Calculated properties

Calculations on the Shockley partial of 90° character in zinc sulfide (ZnS) [F-43m, cubic] (Burgers vector 1/6⟨112⟩, line along ⟨110⟩, glide plane (111), core structure: glide set, unreconstructed, dipole array with cores 18 Å apart) with r²SCAN (remark: this method missed its lab check) yield a relative core energy ΔE_core (vs the r2SCAN ground-state core, mean of S and Zn cores) of 0.006 eV/Å. Calculations on the intrinsic Frank partial in carbon (C) [Fd-3m, cubic] (Burgers vector 1/3⟨111⟩, line along ⟨110⟩, fault plane (111), core structure: 5/7 ring, with every atom fourfold, dipole array with cores 11 Å apart) with HSE06 on r2SCAN geometries (remark: the same calculation in r2SCAN missed its lab check; the structures' cores lie at unlike spacings) yield a relative core energy ΔE_core (vs the r2SCAN ground-state core) of 0.265 eV/Å. With dielectric-dependent r2SCAN hybrid on r2SCAN geometries, we obtain for the perfect dislocation of pure screw character in boron phosphide (BP) [F-43m, cubic] (Burgers vector 1/2⟨110⟩, line along ⟨110⟩, core structure: glide set, reconstructed with a double period, dipole array with cores 16 Å apart) (remark: the same calculation in r2SCAN missed its lab check; the lowest core is split in two, so its energy depends on the cell) a relative core energy ΔE_core (vs the r2SCAN ground-state core) of 0.100 eV/Å. With dielectric-dependent r2SCAN hybrid on r2SCAN geometries, we obtain for the 90° Shockley partial dislocation on the basal plane in silicon carbide (SiC) [P6_3mc, hexagonal] (4H polytype, Burgers vector 1/3⟨1-100⟩, line along ⟨11-20⟩, glide plane (0001), core structure: glide set, with the single-period reconstruction, dipole array with cores 19 Å apart) (remark: the same calculation in r2SCAN missed its lab check) a relative core energy ΔE_core (vs the r2SCAN ground-state core, mean of C and Si cores) of 0.077 eV/Å.